Simulation summary

formula & symmetry & case & theory & theoretical smallest direct gap [eV] \\
\hline
InGeTe$_3$ & P-31m, No. 162 & two-dimensional structure, 2 ML & PBEsol+D3(BJ) & 0.670 \\
NaZnAsO$_4$ (100) & I-4, No. 82 & film thickness 10.2 Å & HSE06 & 4.433 \\
CsAlH2 & Cmcm & (100) surface, 11.9 Å film & vdW-DF & 0.585 \\
FrCdI3 & C2/m & (110) surface, 17.4 Å film & r2SCAN & 3.407 \\